DFT results

GGA-PBE predicts that a sheet of FeBr3 (R-3) (1 layer) has a largest atomic spin magnetic moment of 3.715 μB.
LDA predicts that the (110) surface of rock-salt BaS (Fm-3m) (8.9 Å film) has an E_vac − E_CBM of 2.16 eV. Experiment gives BaS (cubic, Fm-3m) an electron affinity of 0.84 eV (800 K).
GGA-PBE predicts that ordered Sn0.25Si0.75C (P-43m) has a volumetric mass density of 4.423 g/cc, a mean NN distance of 1.950 Å, a lattice parameter along the a axis of 4.551 Å, a mean bond length at the Si site for 4-fold coordination of 1.926 Å and a mean bond length at the Sn site for 4-fold coordination of 2.118 Å.
r²SCAN gives the (010) face of AuCuSn2 (Imm2) (16.0 Å film) an E_vac − EF of 4.56 eV.
GGA-PBE gives Na2Bi2SO3 (Imm2) an average electron effective mass of 0.57 m_e.
r²SCAN predicts that a neutral v_N center in 3C-AlN (54-atom cell) (remark: doubtful) has a net magnetic moment of the simulation cell (spin only) of 1 μB.
LDA gives a neutral Ta_Mo center (site 2 of 2) in TaMo2ReS8 (Pmm2) (24-atom cell, from the pure elements) (remark: doubtful: it includes the strain energy of another functional's geometry) a ΔEf of -0.54 eV.
GGA-PBEsol predicts that a (111) film of Cs2GeCl6 (about 11 Å thick, with Ag for the outermost Cs) has an E_vac − E_CBM of 5.64 eV.